Computed values

1. PtAl2 in Fm-3m, fluorite structure, under hydrostatic tensile loading: DFT-r2SCAN stiffness of the softest long-wavelength acoustic wave (at 8% mean linear strain) 25.9 GPa, stiffness of the softest long-wavelength acoustic wave (at 10% mean linear strain) 23.6 GPa
2. Ru in Fm-3m, isotropic in-plane tensile strain, (100) orientation, out-of-plane lattice spacing optimized: DFT-r2SCAN (remark: run without spin, though a magnetic state lies lower at the highest stress; past the first instability in r2SCAN) stiffness of the softest long-wavelength acoustic wave (at 6% biaxial strain) 112.6 GPa, stiffness of the softest long-wavelength acoustic wave (at 10% biaxial strain) 48.6 GPa
3. Al3Sc in Pm-3m, L1_2 structure, equibiaxial tension in the (110) plane with equal in-plane strains, free along the normal: DFT-r2SCAN (remark: past the first instability in r2SCAN) stiffness of the softest long-wavelength acoustic wave (at 14% biaxial strain) 8.9 GPa
4. TiAl in P4/mmm, L10 structure, [001] tensile test at P = −2 GPa (constant), other stresses relaxed, strain and stress counted from the hydrostatically loaded state: DFT-r2SCAN (remark: past the first instability in r2SCAN) stiffness of the softest long-wavelength acoustic wave (at 5% tensile strain) 21.3 GPa, stiffness of the softest long-wavelength acoustic wave (at 7.5% tensile strain) 14.0 GPa, stiffness of the softest long-wavelength acoustic wave (at 12.5% tensile strain) 6.6 GPa, stiffness of the softest long-wavelength acoustic wave (at 20% tensile strain) -1.7 GPa, stiffness of the softest long-wavelength acoustic wave (at 30% tensile strain) -15.9 GPa
5. Ga2O3 in C2/m, β-Ga2O3 structure, b < c < a, β = 104°, uniaxial compression along [001], all other stress components relaxed: DFT-r2SCAN (remark: past the first instability in r2SCAN) stiffness of the softest long-wavelength acoustic wave (at 12% compressive strain) -13.0 GPa, stiffness of the softest long-wavelength acoustic wave (at 14% compressive strain) -45.7 GPa, stiffness of the softest long-wavelength acoustic wave (at 16% compressive strain) -33.7 GPa, stiffness of the softest long-wavelength acoustic wave (at 24% compressive strain) -244.8 GPa
6. MgF2 in P42/mnm, rutile-type structure, in tension along [100], other stresses relaxed: DFT-r2SCAN stiffness of the softest long-wavelength acoustic wave (at 22.5% tensile strain) 14.3 GPa
7. P in Cmce, black-phosphorus-type structure, axes a < c < b, in shear on (010) along [101], other stresses relaxed: r2SCAN+rVV10 stiffness of the softest long-wavelength acoustic wave (at 14% shear strain) 0.7 GPa
8. WC in P-6m2, WC prototype, uniaxial deformation normal to the (11-20) plane, zero transverse strain: DFT-r2SCAN stiffness of the softest long-wavelength acoustic wave (at 21% tensile strain) 61.6 GPa
9. AlP in F-43m, in shear on (111) along [11-2], other stresses relaxed: DFT-r2SCAN stiffness of the softest long-wavelength acoustic wave (at 35% shear strain) 6.8 GPa
10. ZrN in Fm-3m, under a constant hydrostatic pressure of 4 GPa, in tension along [100], other stresses relaxed, stress and strain counted from the hydrostatic state: DFT-r2SCAN stiffness of the softest long-wavelength acoustic wave (at 7.5% tensile strain) 95.5 GPa
11. NbAl3 in I4/mmm, D022 structure, under a constant hydrostatic pressure of 4 GPa, in tension along [100], other stresses relaxed, stress and strain counted from the hydrostatic state: DFT-r2SCAN stiffness of the softest long-wavelength acoustic wave (at 10% tensile strain) 63.7 GPa, stiffness of the softest long-wavelength acoustic wave (at 12.5% tensile strain) 45.0 GPa
12. CdTe in F-43m, under uniaxial tension along [211], all other stress components relaxed: DFT-r2SCAN stiffness of the softest long-wavelength acoustic wave (at 17.5% tensile strain) 2.0 GPa
13. LiNbO3 in R3c, LiNbO3-type structure, in biaxial tension in (11-20), equal strains in the plane, free along its normal: DFT-r2SCAN stiffness of the softest long-wavelength acoustic wave (at 4% biaxial strain) 23.0 GPa, stiffness of the softest long-wavelength acoustic wave (at 6% biaxial strain) 1.6 GPa
14. HfO2 in Pca21, polar orthorhombic cell, lattice parameters b < c < a, shear along [100] on (001), other stresses fully relaxed: DFT-r2SCAN stiffness of the softest long-wavelength acoustic wave (at 7% shear strain) 21.6 GPa
15. CuBe in Pm-3m, under (110)[001] shear, all other stress components relaxed: DFT-r2SCAN stiffness of the softest long-wavelength acoustic wave (at 7% shear strain) 27.9 GPa, stiffness of the softest long-wavelength acoustic wave (at 10.5% shear strain) 12.6 GPa
16. CaO in Fm-3m, under uniaxial tension along [110], all other stress components relaxed: DFT-r2SCAN stiffness of the softest long-wavelength acoustic wave (at 15% tensile strain) 15.4 GPa
17. InSb in F-43m, under (111)[1-10] shear, all other stress components relaxed: DFT-r2SCAN stiffness of the softest long-wavelength acoustic wave (at 24.5% shear strain) 3.5 GPa
18. WS2 in P63/mmc, 2H polytype, [2-1-10] uniaxial tension, all other stress components zero: r2SCAN+rVV10 (remark: the structure may change to another form before the highest stress) stiffness of the softest long-wavelength acoustic wave (at 17.8% tensile strain) 5.9 GPa
19. SiC in P63mc, wurtzite phase, under uniaxial tensile stress in the [10-10] direction: DFT-r2SCAN stiffness of the softest long-wavelength acoustic wave (at 15% tensile strain) 107.0 GPa
20. ScN in Fm-3m, under uniaxial tension along [100], all other stress components relaxed: DFT-r2SCAN stiffness of the softest long-wavelength acoustic wave (at 2.5% tensile strain) 131.9 GPa